Computed values

Crystal  Symmetry  Functional  Remark  Result
ZrSe3 (zirconium triselenide)  #11  r2SCAN+SOC  The undoped crystal's own electrons and holes change the coefficient by 10 μV/K or more up to 10¹⁸ per cm³ at 600 K and up to 10¹⁹ at 900 K, and the second set's often at heavier doping and lower temperature too. Those values, of which some even have their sign reversed, hang on the gap, and on giving electrons and holes the same relaxation time. r2SCAN usually makes a gap too narrow. HSE06 gives these bands a gap of 0.93 eV  intrinsic carrier conc. (T = 300 K) 7.9e+14 cm⁻³; intrinsic carrier conc. (T = 600 K) 5.7e+17 cm⁻³; intrinsic carrier conc. (T = 900 K) 6.6e+18 cm⁻³
SrPt2Ge2  #129  r2SCAN  has imaginary modes; without LO-TO splitting  highest Γ-point phonon frequency 209 1/cm
C16H6AuCuF10N2  #1  r2SCAN+rVV10  -  spontaneous polarization Ps 1.8 μC/cm2; upper bound on the polarization switching barrier 0.3 meV per atom; upper bound on the polar well depth 0.3 meV per atom; intrinsic coercive field Ec (upper bound) 3.8 MV/cm; total-energy difference E(nonpolar reference) − E(polar) 0.3 meV per atom
MgHf2O5  #63  r2SCAN  -  RMS atomic displacement (Mg, a axis, 298 K) 0.088 Å; rms displacement u_rms of Mg along [010] at T = 298 K 0.073 Å; 298 K rms displacement ⟨u_c²⟩^(1/2) of magnesium atoms 0.070 Å; RMS atomic displacement (Hf, a axis, 298 K) 0.056 Å; rms displacement u_rms of Hf along [010] at T = 298 K 0.058 Å; 298 K rms displacement ⟨u_c²⟩^(1/2) of hafnium atoms 0.060 Å